formula	case	method	remark	energy change per molecule on reaction of the gas with the uncoated surface (negative if energy is released) [eV]
bare Mo(110)	ordered monolayer of the amine C6H7N (R-NH2 → RNH2*, R = phenyl), 4.09 molecules per nm², 2 per cell	BEEF-vdW on rev-vdW-DF2 geometries	not checked against measurements	-0.58